DFT results

r2SCAN+rVV10 run on Mg2ScAlSe5 (space group P-3m1) finished: formation energy = -1.46 eV/atom
r2SCAN+rVV10 run on LiH6AsO6 (space group P1) finished: formation energy = -1.32 eV/atom
r2SCAN run on Ruddlesden-Popper Sr3Mo2O7 (space group I4/mmm) finished: formation energy = -2.70 eV/atom
r2SCAN run on U2HfO6 (space group P21/m) finished: formation energy = -3.64 eV/atom
r2SCAN+rVV10 run on cubic Rb2Se finished: formation energy = -1.26 eV/atom
r2SCAN+rVV10 run on CsNa2BP2 (space group Cm) finished: formation energy = -0.47 eV/atom
PBE run on NaCrSi2O6 (space group C2/c) finished: formation energy = -2.45 eV/atom
rev-vdW-DF2 run on ZnIn2Te4 (space group I-4) finished: formation energy = -0.33 eV/atom
r2SCAN run on Th5B2C2 (space group P2/m) finished: formation energy = -0.37 eV/atom
r2SCAN run on BaLa4PtSi4 (space group Cmcm) finished: formation energy = -0.81 eV/atom
HSE06 run on RbBaBiF6 (space group P3) finished: formation energy = -3.09 eV/atom
r2SCAN+U run on KMoO3 (space group Pm-3m) finished: formation energy = -2.09 eV/atom
r2SCAN run on LiBePO4 (space group Pna21) finished: formation energy = -2.67 eV/atom
r2SCAN run on MnCr2Te2Se2 (space group R3m) finished: formation energy = -0.69 eV/atom
HSE06 run on Tl2Hf3O7 (space group P21/m) finished: formation energy = -2.79 eV/atom
r2SCAN run on Na4Al3Si3O12(O2) (space group P1) finished: formation energy = -2.66 eV/atom